First-principles data

At the the study of a defect (r²SCAN, against HSE06's band edges) level, interstitial Na in AlMg2O2N (I4/mmm, tetragonal) shows an E_form (mid-gap Fermi level, growth conditions favoring the defect) of 7.89 eV and a formation energy of interstitial Na at mid-gap, referenced to elemental Na of 7.89 eV.
At the the study of a defect (r²SCAN, against HSE06's band edges) level, interstitial H in HoGaPO (P63/mmc) shows an E_form (mid-gap Fermi level, growth conditions favoring the defect) of 0.75 eV and a H⁺ interstitial formation energy at the valence band edge of 0.80 eV.
According to the study of a defect (r²SCAN, against HSE06's band edges), interstitial H in CuBr (Pnma, orthorhombic) has an E_form (mid-gap Fermi level, growth conditions favoring the defect) of 1.41 eV.
At the the study of a defect (r²SCAN, against HSE06's band edges) level, C substituting for N in Al2GaScN4 (Cmc2_1, orthorhombic) shows an E_form (mid-gap Fermi level, growth conditions favoring the defect) of 2.13 eV.
At the the study of a defect (r²SCAN, against HSE06's band edges, with one trapped carrier's self-interaction removed) level, Na substituting for Ca in SnCa3Se4 (Cmmm, orthorhombic) shows an E_form (mid-gap Fermi level, growth conditions favoring the defect) of -0.82 eV.
At the the study of a defect (r²SCAN+rVV10, against HSE06's band edges) level, interstitial H in CdHg2Se3 (Cc, monoclinic) shows an E_form (mid-gap Fermi level, growth conditions favoring the defect) of 0.83 eV.
At the the study of a defect (r²SCAN, against HSE06's band edges, with one trapped carrier's self-interaction removed) level, Sn substituting for In in In2CdSiP4 (I-4, tetragonal) shows an E_form (mid-gap Fermi level, growth conditions favoring the defect) of 0.20 eV.
According to the study of a defect (r²SCAN, against HSE06's band edges), interstitial H in Al3Ga2LiO8 (P4_332, cubic) has an E_form (mid-gap Fermi level, growth conditions favoring the defect) of 1.10 eV.
At the the study of a defect (r²SCAN+rVV10, against HSE06's band edges, with one trapped carrier's self-interaction removed) level, P on S's site in LiCd2Zn2AlS6 (P21) shows an E_form (mid-gap Fermi level, growth conditions favoring the defect) of 0.88 eV.
At the the study of a defect (r²SCAN, against HSE06's band edges) level, interstitial H in AlCuCl4 (I-4, tetragonal) shows an E_form (mid-gap Fermi level, growth conditions favoring the defect) of 1.96 eV.
At the the study of a defect (r²SCAN, against HSE06's band edges) level, interstitial H in Hf2PdS4 (C2/m, monoclinic) shows an E_form (mid-gap Fermi level, growth conditions favoring the defect) of 1.28 eV.
At the the study of a defect (r²SCAN+rVV10, against HSE06's band edges) level, interstitial H in AlBeCdCuTe4 (I-4, tetragonal) shows an E_form (mid-gap Fermi level, growth conditions favoring the defect) of 1.45 eV.
According to the study of a defect (r²SCAN, against HSE06's band edges), interstitial H in Y2CF2 (P-3m1) has an E_form (mid-gap Fermi level, growth conditions favoring the defect) of 0.27 eV.
At the the study of a defect (r²SCAN, against HSE06's band edges, with one trapped carrier's self-interaction removed) level, Li substituting for Zn in Zn2CdMgS4 (I-4, tetragonal) shows an E_form (mid-gap Fermi level, growth conditions favoring the defect) of 0.13 eV.
According to the study of a defect (r²SCAN+rVV10, against HSE06's band edges), interstitial H in BiCa4I5 (C2/m, monoclinic) has an E_form (mid-gap Fermi level, growth conditions favoring the defect) of 1.24 eV and a H⁺ interstitial formation energy at the valence band edge of 0.92 eV.
At the the study of a defect (r²SCAN+rVV10, against HSE06's band edges, with one trapped carrier's self-interaction removed) level, Sb on Te's site in GaTeI (Pnma) shows an E_form (mid-gap Fermi level, growth conditions favoring the defect) of 0.35 eV.
At the the study of a defect (r²SCAN+rVV10, against HSE06's band edges, with one trapped carrier's self-interaction removed) level, Cd substituting for In in In2CaS4 (Fddd, orthorhombic) shows an E_form (mid-gap Fermi level, growth conditions favoring the defect) of 0.72 eV.
According to the study of a defect (r²SCAN, against HSE06's band edges), interstitial Au in Ta2Zn3O8 (C2/c, monoclinic) has an E_form (mid-gap Fermi level, growth conditions favoring the defect) of 2.80 eV and a formation energy of interstitial Au at mid-gap, referenced to elemental Au of 2.80 eV.
At the the study of a defect (r²SCAN+rVV10, against HSE06's band edges) level, interstitial H in B24SbAs23 (P31m) shows an E_form (mid-gap Fermi level, growth conditions favoring the defect) of 2.57 eV.
According to the study of a defect (r²SCAN, against HSE06's band edges), interstitial H in B8SbAs7 (F-43m) has an E_form (mid-gap Fermi level, growth conditions favoring the defect) of 2.74 eV.
According to the study of a defect (r²SCAN, against HSE06's band edges), N substituting for O in HfBa2O4 (I4/mmm, tetragonal) has an E_form (mid-gap Fermi level, growth conditions favoring the defect) of 1.17 eV.
According to the study of a defect (r²SCAN, against HSE06's band edges), K substituting for Ba in Al2SrBaGe2N6 (Pmc2_1, orthorhombic) has an E_form (mid-gap Fermi level, growth conditions favoring the defect) of 0.38 eV.
According to the study of a defect (r²SCAN, against HSE06's band edges, with one trapped carrier's self-interaction removed), interstitial H in Bi2Ba2O5 (P2_1/c, monoclinic) has an E_form (mid-gap Fermi level, growth conditions favoring the defect) of 0.03 eV.
According to the study of a defect (r²SCAN+rVV10, against HSE06's band edges), interstitial H in Sn15HgS16 (Cmc2_1, orthorhombic) has an E_form (mid-gap Fermi level, growth conditions favoring the defect) of 0.70 eV.